Computed values

DFT-LDA run on Ag2HgGeSSe3 (Cm) (remark: doubtful: it includes the strain energy of another functional's geometry) finished: energy of formation = -0.17 eV/atom
DFT (r2SCAN) run on triclinic Mo8CrW (P-1, #2) finished: energy of formation = 0.06 eV/atom
PET-MAD-S 1.6 (machine-learned potential) run on tetragonal RaAuSeF (P4/nmm, #129) finished: volume = 24.3 Å³/atom
DFT (r2SCAN) run on MoNi4 (R-3m) (remark: without LO-TO splitting) finished: top optical phonon = 281 cm-1
DFT (r2SCAN) run on tetragonal LuSi2TaO8 (I-4m2, #119), constrained to the LaSi2TaO8 lattice finished: mean distance to the nearest neighbour = 1.752 Å, mean distance from the Lu site to its 8 nearest neighbours = 2.326 Å
N12 run on orthorhombic InAl5PAs5 (Pmm2, #25), P = 8 GPa finished: theoretical smallest direct gap = 1.258 eV
DFT (PBEsol) run on Mg6InSn (P4/mmm) finished: density of states within about 0.2 eV of the Fermi level = 0.431 states/eV per atom, shear modulus (Hill average) = 20.92 GPa, Young's modulus (Hill average) = 54.17 GPa, elastic constant C11 = 71.94 GPa, elastic constant C12 = 31.23 GPa, elastic constant C13 = 27.70 GPa
PET-MAD-S 1.6 (machine-learned potential) run on tetragonal BaRaPb2F8 (P4/mmm, #123) finished: bulk modulus = 65 GPa